With RPBE//rev-vdW-DF2, we obtain for F loss from SiClF2* to give SiClF* and F* on Si-terminated C49-TiSi2(021) (a axis shortest, b axis longest) (remark: not checked against measurements) a reaction energy at infinite separation of the adsorbed species of 0.10 eV.
Calculations on Gd,Ti-codoped polar orthorhombic (Pca2_1) ZrO2 with Gd on 6.25% and Ti on 3.12% of the cation sites and compensating vacancies on 1.56% of the O sites (σ = 0, Zr29Gd2TiO63 SQS (one configuration), homogeneous P reversal through Pbcm, O anions traversing the metal planes) with r²SCAN+rVV10 (remark: this method missed its lab check; real films switch at far lower fields) yield an intrinsic coercive field from the maximum slope of the switching path, forward of 13.3 MV/cm and an intrinsic coercive field for backward switching, from the steepest slope of the energy path of 14.3 MV/cm.